The reaction Ge-Se + HF → Ge-F + H-Se of one molecule with one Ge-Se bond in GeSe₂ in non-crystalline form (unreacted host alone, at one 2.44 Å bond selected for a low saddle-point energy, between the attacked Ge (bonded to 2 Se) and the leaving Se (bonded to 2 Ge, bond angle 94°)) was studied in r2SCAN+rVV10 (remark: a learned potential made the glass), where its Bader atomic charge Q of the attacked germanium centre equals 0.70 e and its Bader charge on the leaving Se atom equals -0.53 e.